1. orthorhombic TiW in Cmmm, +0.8% biaxial strain in the (010) plane: DFT (PBE) (remark: without LO-TO splitting) highest Γ-point phonon frequency 225 cm⁻¹
2. monoclinic RuIr4Co3 in P2, +6.75% shear strain between [001] and [010]: PET-OMat-S (machine-learned potential) energy difference ΔE with respect to the unstrained lattice 31.70 meV/atom, τ 11.35 GPa
3. V5CoAs3 in P63/mcm: DFT (PBE) lattice constant a 7.505 angstrom, lattice parameter c 4.964 angstrom
4. monoclinic VSn3S6Se2 in P2/m, -1.6% biaxial strain in the (001) plane: PBE+D3(BJ) density of states N(E) averaged over approximately E_F ± 0.4 eV 0.321 states/eV per atom, spin polarization ratio near the Fermi energy 51.58 %, largest on-site spin moment 0.882 Bohr magnetons, energy difference ΔE with respect to the unstrained lattice 4.862 meV/atom, average in-plane stress (tensile positive) -2.249 GPa
5. monoclinic ordered Sn0.25Ge0.5Si0.25O2 in P2: DFT (PBEsol) (remark: doubtful) direction-averaged hole mass m_h (harmonic mean) 1.200 m_0
6. monoclinic GeSiN2O in Cm, -0.5% biaxial strain in the (001) plane: GLLB-SC average electron effective mass 0.46 m_0
7. monoclinic ordered MoS0.75Te1.25 in Pm, +3% biaxial strain in the (001) plane: DFT-LDA density of states N(E) averaged over approximately E_F ± 0.4 eV 0.408 states/eV per atom
8. hexagonal Ta3Te4 in P63/m: MACE-MPA-0 (machine-learned potential) second-order elastic constant C44 51.66 GPa, Poisson's ratio (Hill) 0.258, aggregate compressional wave velocity V_P 3.271 km/s, polycrystalline transverse sound velocity 1.869 km/s, elastic-constant Debye temperature T_D 209.2 K
9. hexagonal MgCo6Ga6 in P6/mmm: SevenNet-l3i5 (machine-learned potential) formation energy per atom -0.27 eV atom⁻¹
10. ZrGeO4 in I-4m2: DFT-LDA bulk elastic modulus 192 GPa; vs observed: ZrGeO4 (I41/a): bulk modulus 238 GPa
11. orthorhombic TiVO4 in Cmmm, +1.6% biaxial strain in the (100) plane, other dimensions held: DFT (PBEsol) density of states N(E) averaged over approximately E_F ± 0.2 eV 0.497 states/eV per atom, spin polarization ratio near the Fermi energy 99.05 %, largest on-site spin moment 0.754 Bohr magnetons, energy difference ΔE with respect to the unstrained lattice 9.576 meV/atom, average in-plane stress (tensile positive) 9.296 GPa
12. tetragonal Ca2FeNbO6 in P4/mmm: CHGNet 0.3.0 (machine-learned potential) (remark: without LO-TO splitting) highest Γ-point phonon frequency 734 cm⁻¹